Computed values

According to r²SCAN+D3(BJ), B3P2As (I-4m2) (+1% uniaxial strain along [100]) has a me* of 0.32 m_e.
According to PET-OMAD-S (machine-learned potential), KGaCuAs2 (P-4m2, no. 115) has a volume per atom of 24.7 A^3/atom.
According to DFT (LDA), ordered Sc0.8In0.2N (R-3m, no. 166) has a theoretical VBM–CBM gap of 0.33 eV.
According to DFT-HSE06, Pb2SbNbO6 (Pmm2, no. 25) has a theoretical VBM–CBM gap of 1.29 eV.
According to PET-MAD-S 1.6 (machine-learned potential), Sb3AlB2P6 (P31m, no. 157) has a volume per atom of 20.3 A^3/atom.
At the DFT-PBEsol level, TiW (Pm-3m, no. 221) (+1% biaxial strain in the (001) plane, other dimensions held) (remark: without LO-TO splitting) shows an ω_max(Γ) of 239 cm⁻¹.
According to DFT-PBE, Ta5P6 (P6_3/mcm, no. 193) (+1% uniaxial strain along [11-20]) has a volume per atom of 17.0 A^3/atom.
According to DFT-PBEsol, W2Re (Fmmm, no. 69) (+2% biaxial strain in the (001) plane) has a mean density of states in a window of roughly ±0.2 eV centred on EF of 0.786 states/eV per atom, a mean Fermi velocity ⟨vF⟩ of 6.470 10⁵ m/s, a strain-induced change in total energy of 19.96 meV atom⁻¹ and an avg. in-plane stress (+ = tension) of 10.16 GPa.